Calculations on Ba₂FeVO₆ (Pmm2, No. 25) ((100) plane strained biaxially by -4.5%) with DFT-HSE06 yield a computed band gap of 0.00 eV.